Calculated properties

We ran TASK on CdZnSSe (space group P3m1, No. 156) and found that its hole mass (harmonic mean over directions) is 0.489 m_e.
When CdTe (F-43m) is measured, the band gap is 1.4 eV (p-type electrode). When sphalerite-type cadmium telluride (+0.5% biaxial strain in the (110) plane) is calculated with LDA, the calculated smallest direct gap is 0.445 eV.
When TiPd₆Ge₃Si₃ (space group P3m1, No. 156) is calculated with LDA (remark: not the ground state), the magnetic moment is 0.07 μB/atom.
When Ir3Ag3Sb2 (space group P4mm) is calculated with r²SCAN (remark: doubtful: it includes the strain energy of another functional's geometry), the formation energy is 0.21 eV/atom.
When Hf₂ZrSiO₈ (space group Cm, No. 8) (at 7.5 GPa) is calculated with GGA-PBE, the longest distance from Si to its first shell of neighbours is 1.871 Å and the change in volume is -9.358 %.
When TaNi₃Cu₃Ga (space group Pmmm, No. 47) (at 8 GPa) is calculated with GGA-PBEsol, the lattice constant a is 3.637 Å, the lattice constant b is 3.799 Å, the density is 11.09 g/cm³, the mean distance to the nearest neighbour is 2.455 Å, the shortest distance from Ta to its first shell of neighbours is 2.497 Å and the longest distance from Ta to its first shell of neighbours is 2.630 Å.
We ran GGA-PBEsol on MgZnO₂ (space group Cm, No. 8) (-1% biaxial strain in the (001) plane) and found that its volume is 11.8 Å³/atom.
We ran GGA-PBEsol on InSc₂BN₄ (space group Cm, No. 8) and found that its lowest optical phonon at the zone centre (negative if imaginary) is -459.6 cm⁻¹.
We ran r²SCAN on a free-standing 2D crystal of Ga₂SeTe₂ and found that its density of states within about 0.2 eV of the Fermi level is 0.346 states/eV per atom.
When ScInGeO (space group R-3m, No. 166) is calculated with r²SCAN, the volume is 18.7 Å³/atom.
When CdAl2CSi (space group P3m1) (at 3 GPa) is calculated with LDA, the volume is 16.1 Å³/atom.
When CrTiNbN3 (space group P3m1) is calculated with PET-OMat-S (machine-learned potential), the lowest optical phonon at the zone centre (negative if imaginary) is 116.3 cm⁻¹.